compound & symmetry & method & plasma energy ħω_p [eV] & rms electron group velocity at E$_F$ [×10⁵ m/s] & ρ·λ [×10⁻¹⁶ Ω m²] & plasma frequency along the direction where it is lowest [eV] & highest plasma frequency ω$_p$ in any direction [eV] & electrical resistivity times electron mean free path (ρ·λ) for transport along the best axis [×10⁻¹⁶ Ω m²] \\
\hline
tetragonal In$_4$AgF$_{12}$ & I4/mmm & r²SCAN & 2.64 & 7.72 & 54.4 & 2.61 & 2.70 & 52.8 \\
tetragonal Sr$_6$P$_3$O$_2$ & I4/mmm & r²SCAN+rVV10 & 1.42 & 1.99 & 51.1 & 0.53 & 1.70 & 36.0 \\
hexagonal Ni$_2$Y & P6/mmm & r²SCAN & 3.40 & 4.83 & 22.8 & 3.33 & 3.43 & 21.0 \\
orthorhombic Zn$_4$PtMn & Cmmm & r²SCAN & 4.76 & 6.63 & 15.4 & 4.47 & 5.16 & 12.9 \\
TiCo3B2 & P6/mmm & r²SCAN & 3.98 & 3.62 & 12.0 & 2.44 & 5.97 & 5.66 \\
tetragonal CuNi$_2$Mg$_2$ & P4/mbm & r²SCAN & 4.36 & 6.45 & 18.4 & 3.00 & 6.24 & 10.3 \\
Hf2Mn3Ge & R-3m & r²SCAN & 3.12 & 2.82 & 15.7 & 3.02 & 3.32 & 14.9 \\
orthorhombic Ti$_5$As$_2$S & Pbam & r²SCAN & 2.42 & 2.91 & 25.4 & 2.22 & 2.57 & 22.4 \\